Computed values

PBEsol run on Sc4S2TeSeH4 [C2/m, #12] finished: ΔE_f = -1.28 eV per atom